Task: estimate the HSE06+SOC result for the interface of GaSb0.875As0.125 with Al0.25Ga0.75As0.25Sb0.75 on AlAs0.25Sb0.75(110).
Answer: conduction band offset ΔEc (positive if lower in GaSb0.875As0.125) 0.0449 eV, valence band offset ΔEv (positive if lower in Al0.25Ga0.75As0.25Sb0.75) 0.171 eV, calculated bandgap of GaSb0.875As0.125 0.578 eV and calculated bandgap of Al0.25Ga0.75As0.25Sb0.75 0.794 eV

Task: estimate the HSE06+SOC result for the interface of Ga0.1875Al0.8125Sb with AlSb0.9375As0.0625 on InAs(110).
Answer: conduction band offset ΔEc (positive if lower in Ga0.1875Al0.8125Sb) -0.0172 eV, valence band offset ΔEv (positive if lower in AlSb0.9375As0.0625) 0.137 eV, calculated bandgap of Ga0.1875Al0.8125Sb 1.31 eV and calculated bandgap of AlSb0.9375As0.0625 1.43 eV

Task: estimate the HSE06+SOC result for Ge/ZnS0.5Se0.25Te0.25 on Ge(110) (remark: this method failed a lab check: barrier for electrons).
Answer: conduction band offset ΔEc (positive if lower in Ge) 0.129 eV

Q: What does HSE06+SOC give for In0.25Al0.3125Ga0.4375N/Al0.125Ga0.875N on Cd0.0625Zn0.9375O(0001)?
A: The conduction band offset ΔEc (positive if lower in In0.25Al0.3125Ga0.4375N) is 0.326 eV, the calculated bandgap of In0.25Al0.3125Ga0.4375N is 2.86 eV and the calculated bandgap of Al0.125Ga0.875N is 3.13 eV.

Q: What does a dielectric-dependent hybrid+SOC give for BaTiO3/K0.5Na0.5NbO3 on KSbO3(001) (remark: this method failed a lab check: barrier for electrons)?
A: The conduction band offset ΔEc (positive if lower in BaTiO3) is -0.405 eV.

Q: What does HSE06+SOC give for the interface of Ge0.53125Si0.46875 with Sn0.03125Si0.96875 on Si(001)?
A: The conduction band offset ΔEc (positive if lower in Ge0.53125Si0.46875) is -0.199 eV, the valence band offset ΔEv (positive if lower in Sn0.03125Si0.96875) is 0.412 eV, the calculated bandgap of Ge0.53125Si0.46875 is 0.758 eV and the calculated bandgap of Sn0.03125Si0.96875 is 0.971 eV.

Q: What does HSE06+SOC give for Zn0.8125Mg0.1875Se0.4375Te0.5625/CdS0.4375Se0.5625 on InP(001)?
A: The conduction band offset ΔEc (positive if lower in Zn0.8125Mg0.1875Se0.4375Te0.5625) is -1.03 eV, the valence band offset ΔEv (positive if lower in CdS0.4375Se0.5625) is 0.657 eV, the calculated bandgap of Zn0.8125Mg0.1875Se0.4375Te0.5625 is 1.97 eV and the calculated bandgap of CdS0.4375Se0.5625 is 1.60 eV.

Task: estimate the HSE06+SOC result for the interface of Ga0.8125Al0.1875N with In0.1875Al0.0625Ga0.75N on Ga0.8125Al0.1875N(0001).
Answer: conduction band offset ΔEc (positive if lower in Ga0.8125Al0.1875N) -0.652 eV, calculated bandgap of Ga0.8125Al0.1875N 3.60 eV and calculated bandgap of In0.1875Al0.0625Ga0.75N 2.65 eV

Q: What does HSE06+SOC give for the interface of Ga0.8125In0.1875N with GaN on GaN(0001)?
A: The conduction band offset ΔEc (positive if lower in Ga0.8125In0.1875N) is 0.532 eV and the calculated bandgap of GaN is 3.22 eV.

Task: estimate the HSE06+SOC result for the interface of AlSb0.875P0.125 with GaSb on InAs(110).
Answer: conduction band offset ΔEc (positive if lower in AlSb0.875P0.125) -0.277 eV, valence band offset ΔEv (positive if lower in GaSb) -0.548 eV, calculated bandgap of AlSb0.875P0.125 1.44 eV and calculated bandgap of GaSb 0.619 eV

Task: estimate the HSE06+SOC result for the interface of GaSb0.75As0.25 with In0.1875Al0.0625Ga0.75As0.5Sb0.5 on GaSb(001).
Answer: conduction band offset ΔEc (positive if lower in GaSb0.75As0.25) -0.128 eV, valence band offset ΔEv (positive if lower in In0.1875Al0.0625Ga0.75As0.5Sb0.5) 0.154 eV, calculated bandgap of GaSb0.75As0.25 0.325 eV and calculated bandgap of In0.1875Al0.0625Ga0.75As0.5Sb0.5 0.351 eV

Task: estimate the HSE06+SOC result for AlAs/Al0.6875Ga0.3125As on Al0.6875Ga0.3125As(110).
Answer: conduction band offset ΔEc (positive if lower in AlAs) 0.166 eV, valence band offset ΔEv (positive if lower in Al0.6875Ga0.3125As) -0.186 eV, calculated bandgap of AlAs 1.99 eV and calculated bandgap of Al0.6875Ga0.3125As 1.97 eV

Task: estimate the HSE06+SOC result for the interface of Ge0.0625Si0.9375 with Ge0.71875Si0.28125 on Si(001).
Answer: conduction band offset ΔEc (positive if lower in Ge0.0625Si0.9375) 0.245 eV, valence band offset ΔEv (positive if lower in Ge0.71875Si0.28125) -0.688 eV, calculated bandgap of Ge0.0625Si0.9375 1.07 eV and calculated bandgap of Ge0.71875Si0.28125 0.630 eV

Task: estimate the HSE06+SOC result for the interface of Ge0.46875Si0.53125 with Si on Ge(001).
Answer: conduction band offset ΔEc (positive if lower in Ge0.46875Si0.53125) -0.399 eV, valence band offset ΔEv (positive if lower in Si) 0.222 eV, calculated bandgap of Ge0.46875Si0.53125 0.646 eV and calculated bandgap of Si 0.469 eV

Task: estimate the HSE06+SOC result for In0.5625Ga0.4375As0.8125P0.1875/In0.125Al0.4375Ga0.4375As on In0.375Al0.625As(001).
Answer: conduction band offset ΔEc (positive if lower in In0.5625Ga0.4375As0.8125P0.1875) 0.512 eV, valence band offset ΔEv (positive if lower in In0.125Al0.4375Ga0.4375As) 0.111 eV, calculated bandgap of In0.5625Ga0.4375As0.8125P0.1875 0.830 eV and calculated bandgap of In0.125Al0.4375Ga0.4375As 1.45 eV

Task: estimate the HSE06+SOC result for the interface of Ge0.28125Si0.71875 with Ge0.03125Si0.96875 on Ge(110).
Answer: conduction band offset ΔEc (positive if lower in Ge0.28125Si0.71875) -0.152 eV, valence band offset ΔEv (positive if lower in Ge0.03125Si0.96875) 0.113 eV, calculated bandgap of Ge0.28125Si0.71875 0.848 eV and calculated bandgap of Ge0.03125Si0.96875 0.809 eV